Calculated properties

At the RPBE//rev-vdW-DF2 level, the reaction Ru(tmm)(CO)3* → Ru(CO)3* + tmm* on Ru(0001) precovered with 1.9 tmm per nm² (1.59 nm² cell, tmm: trimethylenemethane) (remark: DFT didn't follow the whole path; the clean surface's value is doubtful; it binds differently on the clean surface) shows a TS energy shift, covered minus clean surface, gas-referenced of 1.83 eV.